Simulation summary

Within r2SCAN+rVV10, a lone O2 molecule on pristine, unsupported monolayer InSe (remark: r2SCAN+rVV10 missed its lab check on the few such cases measured; the molecule can also react with the sheet) is found to have an adsorption energy E_ads in the physisorbed state (negative when bound) of -0.094 eV. a layer of atomic F on the Si/Ti-terminated C54-TiSi2(131) surface (axes a < b < c, 9.5 F atoms/nm²) was studied in BEEF-vdW on rescaled rev-vdW-DF2 geometries (remark: the same calculation in rev-vdW-DF2 missed its lab check on pure metals; metastable, as a structure with a displaced host atom lies lower), where its E_ads per F atom vs. gas-phase HF − ½ H2, negative when exothermic equals -1.31 eV. Within HSE, a Mg-for-Si substitution adjacent to a Ti-for-Si substitution in 4H-CSi (4H polytype, charge -1, spin 1/2, on the quasi-cubic site of Si and the quasi-cubic site of Si, about C1 symmetry, nucleus: Si with 4 C at 1.85 to 1.88 Å, 1.85 Å from the atom with the most spin) (remark: the isotropic part lacks core polarization) is found to have a smallest-magnitude principal value of the ²⁹Si hyperfine tensor of 29.0 MHz, a ²⁹Si principal hyperfine coupling constant (intermediate in magnitude) of 30.1 MHz and a largest-magnitude principal value of the ²⁹Si hyperfine tensor of 31.7 MHz. The etch step (*Si)2(*SiF)SnF + HF(g) → (*Si)2SnF2 + *SiHF (HF breaking the Sn-Si dimer bond; Sn in place of the reacting Si atom) on F-Si(100) surface (2×1, 1 F on each dimer atom) (1.18 nm² surface cell) was studied in r2SCAN+rVV10 (remark: this method missed its lab check on barriers), where its ΔE‡ relative to the adsorbed reactants equals 1.45 eV. Within r2SCAN-D4/SMD//B3LYP-D4 with no outer waters and a literature proton hydration energy, the half-cell reaction [TiF(H2O)5]³⁺(aq) + e⁻ ⇌ [TiF(H2O)5]²⁺(aq) (remark: the same calculation in ωB97M-V/SMD missed its lab check; the method's mean absolute error on like measurements is 0.26 V) is found to have a standard half-cell reduction potential versus SHE of 1.23 V. The band of the Hf-N stretch of NH2 bonded to Hf (one mode per cell) at the reacting site before the step N-Hf(NH2)(NEtMe)2* + NH3 → N-Hf(NH2)2(NEtMe)* + HNEtMe (earlier: Hf(NEtMe)4 binds at N-H and loses NEtMe as HNEtMe, then NH3 replaces the grafted group's NEtMe with NH2, releasing HNEtMe) on NH2/NH-terminated β-Si3N4(0001) (6.0 NH2 nm⁻², 6.0 NH nm⁻²) (cell area 1.5 nm²) was studied in rev-vdW-DF2 (remark: not checked against measurements; less sure, as it couples to atoms that were held), where its surface-normal component of the infrared intensity per cell equals 2.2 km/mol. Within rev-vdW-DF2//r2SCAN+rVV10, the removal of one surface atom as AsF3(g) on GaAs(110) slab, initially bare, with F surface coverage of 8.9 atoms per square nanometre (1.35 nm² surface cell) (remark: not checked against measurements; a rebuilt layer, which a real surface needn't reach; an upper bound) is found to have a removal energy at the easiest site found, with any ligands taken from the surface of 2.95 eV. one Pb atom on a free-standing 1H-WSe2 sheet missing one complete WSe_6 trigonal prism (at the site where it adsorbs) was studied in r2SCAN+rVV10 (remark: this method missed its lab check), where its absolute out-of-plane displacement from the sheet mid-plane equals 0.00 angstrom.